Computed values

formula; system; theory; activation energy of the reverse reaction from the separately adsorbed products [eV]
*CH₃CH₂OH → *CH₂CH₂OH + *H on CH₂CHCHCH₂*-precovered Ru(0001), 2.0 CH₂CHCHCH₂* nm⁻²; 1.02 nm² cell; RPBE//rev-vdW-DF2; 0.78